Computed values

Within r2SCAN ΔSCF on r2SCAN+rVV10 geometries, a surface Mo atom (bonded to 10 Mo, and to Zn and C of the adsorbate; 0.1 Å above the adsorbate-free surface's top heavy atom) beside intact adsorbed ZnMe2 on bare (110)-oriented molybdenum surface (adsorption density 0.89 nm⁻²) (remark: its lab check passed, but had no case like this; at best metastable, as a reacted form is lower) is found to have a core-level Mo 3d5/2 binding energy (from the Fermi level, calibrated to one measured line) of 227.76 eV, a core-level Mo 3d5/2 binding-energy shift (relative to the substrate's own line) of -0.14 eV, an initial-state part of the Mo 3d5/2 shift (relative to the substrate's own line) of -0.01 eV and a final-state (screening) part of the Mo 3d5/2 shift (relative to the substrate's own line) of -0.13 eV.
Within HSE06 ΔSCF on r2SCAN+rVV10 geometries, a Mo atom (bonded to 4 N) of intact adsorbed Mo(NtBu)2(NMe2)2 on amorphous SiO2 with a surface fluorine density of 4.1 nm⁻² (adsorption density 0.69 nm⁻²) (remark: its lab check passed, but had no case like this; one small patch, and a learned potential made the glass; the surface is metastable, as it has a lower form; its calibration, in a metal, may not carry over; less sure for a transition metal in a compound) is found to have a core-level Mo 3d5/2 binding energy (from the vacuum level of the adsorbate-free surface, calibrated to one measured line) of 236.82 eV.